1. NH2 adsorbed on bare IrO2(110), coverage 0.83 per nm², intact: RPBE (remark: the thin slab distorts) shortest N(adsorbate)-Ir(surface) bond length 1.92 angstrom